PBEsol+D3(BJ) predicts that the SrH4N2 (001) surface (space group I41/amd) (film 13.6 angstroms in thickness) has a CBM depth below vacuum of 1.94 eV.

SCAN+rVV10 gives the NaCl-type radium oxide (110) surface (film 22.1 angstroms in thickness) a CBM depth below vacuum of 1.08 eV.

r2SCAN+rVV10+SOC gives IrWNbTa2 (space group Fmm2) a density of states N(E) averaged over approximately EF ± 0.4 eV of 0.577 states/eV per atom.

r2SCAN meta-GGA predicts that the Ga6Ir4Y (001) surface (space group I-42m) (film 9.2 angstroms in thickness) has an E_surf of 1.74 J/m2.

HSE06 hybrid DFT predicts that Ni5Ge (space group Cmme) has a calculated E_gap of 0.00 eV.

HSE12 gives the rock-salt yttrium monoantimonide (001) surface (space group Fm-3m) (film 12.2 angstroms in thickness) a work function Φ of 4.03 eV.

PBEsol+SOC predicts that MnMgSi (space group P4/nmm) has a density of states N(E) averaged over approximately EF ± 0.2 eV of 0.511 states/eV per atom, a largest atomic spin magnetic moment of 1.809 Bohr magnetons and a maximum absolute local orbital moment of 0.024 Bohr magnetons.

HSE06 hybrid DFT predicts that the (11-20) surface of MgSnCoF6 (space group P312) (8.0 Å film) has a CBM depth below vacuum of 2.33 eV.

DFT (PBEsol) predicts that La replacing Y (La_Y) in Ag5Y2Mg (space group I4/mmm) (1 in every 8 substituted) has a lattice constant a of 4.917 Å, a lattice parameter c of 13.46 Å, a mean dopant–neighbour distance over the 14 closest atoms of 3.299 Å and a volumetric strain based on volume per atom of 1.018 %.

r2SCAN+SOC predicts that the (001) surface of HfGe (space group Fm-3m) (16.1 Å film) has a density of states N(E) averaged over approximately EF ± 0.2 eV of 0.191 states/eV per atom.

optB88-vdW gives the (110) surface of CaCuBi (space group F-43m) (4.7 Å film) a calculated E_gap of 0.00 eV.

SevenNet-0 (machine-learned potential) gives Ru replacing Hf (Ru_Hf) in zircon-type hafnium(IV) silicate (1 in every 8 substituted) a substitution energy E_sub of 9.76 eV.